Simulation summary

Crystal; Space group; Functional; Energy of mixing from GaAs and GaSb in the P63mc structure [meV/atom]
monoclinic ordered GaSb₀.₅As₀.₅; Cm; PBEsol; 30.20